[the study of adsorption in HSE06+D4 (starting from r2SCAN+rVV10's structures)] anhydrite II (CaSO₄), (100) face: adsorption energy of H by HSE06+D4 = 2.21 eV